Ta2MoWN4 (space group P-6m2) (1 + 1 superlattice) was studied in rSCAN (remark: doubtful: it includes the strain energy of another functional's geometry), where its formation energy equals -0.82 eV/atom.
Within rVV10, tetragonal TiGaAl2Sb4 (space group P-4m2) is found to have a formation energy of -0.03 eV/atom.
trigonal SnPbSSe (space group P3m1) (superlattice period 3 + 3) was studied in PET-MAD-S 1.6 (machine-learned potential), where its formation energy equals -0.50 eV/atom.
Within DFT (PBEsol), orthorhombic ordered Ta0.5Nb0.5W2 (space group Cmmm) (superlattice period 1 + 1) is found to have a formation energy of -0.07 eV/atom.
Within r2SCAN meta-GGA, monoclinic PdAuSn4Bi4 (space group C2) (superlattice period 1 + 1) is found to have a formation energy of -0.01 eV/atom.
Cs2CdPbF6 (space group Fm-3m) (1 + 1 superlattice) was studied in PW91 (remark: doubtful: it includes the strain energy of another functional's geometry), where its formation energy equals -2.50 eV/atom.
monoclinic Hf4CN3 (space group C2/m) was studied in MS2 (remark: doubtful: it includes the strain energy of another functional's geometry), where its formation energy equals -1.69 eV/atom.
orthorhombic Al3PSbAs (space group Pmm2) (superlattice period 1 + 1) was studied in DFT-LDA (remark: doubtful: it includes the strain energy of another functional's geometry), where its formation energy equals -0.40 eV/atom.